According to DFT-r2SCAN, Al7As2Sb5 [R3m] (+2% uniaxial strain along [11-20]) has a ΔE vs. the undeformed cell of 3.019 meV atom⁻¹ and a uniaxial normal stress (compression negative) of 1.740 GPa.

At the DFT-PBEsol level, NaTl3Br4 [Cmmm] (+3% uniaxial strain along [010], other dimensions held) shows a ΔE vs. the undeformed cell of 3.799 meV atom⁻¹ and a uniaxial normal stress (compression negative) of 1.130 GPa.

According to GFN1-xTB (tight binding), ordered Sn0.25Ge0.75 [R-3m, #166] (+3% uniaxial deformation along [11-20], cell otherwise fixed) has a ΔE vs. the undeformed cell of 6.899 meV atom⁻¹ and a uniaxial normal stress (compression negative) of 2.655 GPa.

According to PET-OMat-S+D3(BJ) (machine-learned potential), alpha-CuGaO2 ((10-10)-plane biaxial strain: +1%, cell clamped out of plane) has a ΔE vs. the undeformed cell of 2.978 meV atom⁻¹ and a mean in-plane normal stress in the tension-positive convention of 4.197 GPa.

At the PET-OMAD-S+D3(BJ) (machine-learned potential) level, BSeCl [Amm2, #38] (uniaxial [010] strain of -1%) (remark: doubtful: it relaxed to a cell whose proportions differ from the given one's by over 8%) shows a ΔE vs. the undeformed cell of 0.197 meV atom⁻¹ and a uniaxial normal stress (compression negative) of -0.239 GPa.

At the PET-OMAD-S (machine-learned potential) level, Hf2WAl3 [R-3m, #166] (uniaxial [0001] strain of +3%) shows a ΔE vs. the undeformed cell of 9.596 meV atom⁻¹ and a uniaxial normal stress (compression negative) of 5.721 GPa.

According to DFT-r2SCAN, InGa2Al3Sb6 [P3m1, #156] ((11-20) biaxial strain, ε = -1%) has a ΔE vs. the undeformed cell of 2.125 meV atom⁻¹ and a mean in-plane normal stress in the tension-positive convention of -1.140 GPa.

At the AM05 level, cubic perovskite CsCaBr3 [Pm-3m, #221] (uniaxial [001] strain of +0.5%) shows a ΔE vs. the undeformed cell of 0.106 meV atom⁻¹ and a uniaxial normal stress (compression negative) of 0.194 GPa.

At the DFT-PBEsol level, Cs2CoS2F [P-3m1, #164] (uniaxial [0001] strain of +0.75%) shows a ΔE vs. the undeformed cell of 0.330 meV atom⁻¹ and a uniaxial normal stress (compression negative) of 0.669 GPa.

At the DFT-r2SCAN level, tetragonal SiS2 [I-42d, #122] ((110) biaxial strain, ε = +1.6%) shows a ΔE vs. the undeformed cell of 2.055 meV atom⁻¹ and a mean in-plane normal stress in the tension-positive convention of 0.972 GPa.

According to GFN1-xTB (tight binding), B4N2PAs [R3m, #160] (uniaxial [0001] strain of -1.5%) has a ΔE vs. the undeformed cell of 3.522 meV atom⁻¹ and a uniaxial normal stress (compression negative) of -8.144 GPa.

At the DFT-r2SCAN level, orthorhombic MgSiN2 [Pna21] (+1.6% biaxial strain in the (001) plane, other dimensions held) shows a ΔE vs. the undeformed cell of 7.779 meV atom⁻¹ and a mean in-plane normal stress in the tension-positive convention of 7.091 GPa.

At the DFT-PBEsol level, Ag4TiTe4 [I-42m, #121] ((110)-plane biaxial strain: -4.5%, cell clamped out of plane) shows a ΔE vs. the undeformed cell of 45.53 meV atom⁻¹ and a mean in-plane normal stress in the tension-positive convention of -6.519 GPa.

According to DFT-PBEsol, ordered Mg0.4Cd0.6S [R-3m, #166] ((10-10) biaxial strain, ε = -1%) has a ΔE vs. the undeformed cell of 1.807 meV atom⁻¹ and a mean in-plane normal stress in the tension-positive convention of -1.559 GPa.

At the PET-MAD-S 1.6 (machine-learned potential) level, CuSn4 [Ccce] (-2% uniaxial strain along [010]) (remark: doubtful) shows a ΔE vs. the undeformed cell of 2.655 meV atom⁻¹ and a uniaxial normal stress (compression negative) of -1.686 GPa.

At the r²SCAN+D3(BJ) level, CuBC4N4 [P-43m, #215] ((111) biaxial strain, ε = +2.4%) shows a ΔE vs. the undeformed cell of 3.151 meV atom⁻¹ and a mean in-plane normal stress in the tension-positive convention of 1.502 GPa.

According to DFT-r2SCAN, chalcopyrite MgSiP2 (uniaxial [001] strain of -0.75%) has a ΔE vs. the undeformed cell of 0.158 meV atom⁻¹ and a uniaxial normal stress (compression negative) of -0.305 GPa.

At the DFT-r2SCAN level, CdHOBr [P63mc, #186] ((0001) biaxial strain, ε = +1.5%) shows a ΔE vs. the undeformed cell of 2.261 meV atom⁻¹ and a mean in-plane normal stress in the tension-positive convention of 1.445 GPa.

According to DFT-PBEsol, AlNbO4 [I41md, #109] (sheared by +2.25% between the [001] and [100] axes) has a ΔE vs. the undeformed cell of 1.782 meV atom⁻¹ and a shear stress σs of 2.460 GPa.

According to rVV10, 1T-PtS2 [P-3m1, #164] ((10-10) biaxial strain, ε = +3%) has a ΔE vs. the undeformed cell of 11.55 meV atom⁻¹ and a mean in-plane normal stress in the tension-positive convention of 3.100 GPa.

At the DFT-PBEsol level, tetragonal BaPbO3 [I4/mcm] (-2% biaxial strain in the (100) plane) shows a ΔE vs. the undeformed cell of 8.256 meV atom⁻¹ and a mean in-plane normal stress in the tension-positive convention of -4.403 GPa.

At the r²SCAN+SOC level, Ba6Sr2MgCa3 [Imm2, #44] (uniaxial [100] strain of +1.5%) shows a ΔE vs. the undeformed cell of 0.565 meV atom⁻¹ and a uniaxial normal stress (compression negative) of 0.218 GPa.

At the mBEEF level, Ruddlesden-Popper Ba2SnO4 (uniaxial [001] strain of +1%) shows a ΔE vs. the undeformed cell of 0.640 meV atom⁻¹ and a uniaxial normal stress (compression negative) of 1.400 GPa.

At the DFT-r2SCAN level, cubic perovskite SrSiO3 (uniaxial [110] strain of -1.6%) shows a ΔE vs. the undeformed cell of 3.500 meV atom⁻¹ and a uniaxial normal stress (compression negative) of -6.968 GPa.

According to PBEsol+D3(BJ), ZnAlAsS [R3m] (-2.4% biaxial strain in the (0001) plane) has a ΔE vs. the undeformed cell of 12.64 meV atom⁻¹ and a mean in-plane normal stress in the tension-positive convention of -4.093 GPa.

At the r²SCAN+SOC level, K2SeI4 [I4/mmm, #139] (sheared by +3.38% between the [001] and [110] axes) shows a ΔE vs. the undeformed cell of 0.563 meV atom⁻¹ and a shear stress σs of 0.123 GPa.

According to PET-MAD-S 1.6 (machine-learned potential), HfPtSi [F-43m, #216] (uniaxial [001] strain of -1%) has a ΔE vs. the undeformed cell of 0.875 meV atom⁻¹ and a uniaxial normal stress (compression negative) of -1.509 GPa.

At the DFT-r2SCAN level, TlSe-type In0.5Ga0.5Te ((110)-plane biaxial strain: +2%, cell clamped out of plane) shows a ΔE vs. the undeformed cell of 4.847 meV atom⁻¹ and a mean in-plane normal stress in the tension-positive convention of 1.195 GPa.

According to DFT-r2SCAN, NaIrTe2 [P63/mmc] (-1.5% biaxial strain in the (0001) plane) has a ΔE vs. the undeformed cell of 5.126 meV atom⁻¹ and a mean in-plane normal stress in the tension-positive convention of -2.122 GPa.

According to DFT-PBEsol, Hf3Fe2Ni [P4/mmm, #123] (uniaxial [100] strain of +3%) (remark: doubtful) has a ΔE vs. the undeformed cell of 9.070 meV atom⁻¹.

At the PET-OMAD-S (machine-learned potential) level, NiCu3Ag2 [P-3m1, #164] (uniaxial [0001] strain of +1%) shows a ΔE vs. the undeformed cell of 0.706 meV atom⁻¹ and a uniaxial normal stress (compression negative) of 1.746 GPa.

According to SG4, ordered CsPbICl1.5Br0.5 [Amm2, #38] (sheared by +5.4% between the [100] and [001] axes) has a ΔE vs. the undeformed cell of 1.286 meV atom⁻¹ and a shear stress σs of 0.217 GPa.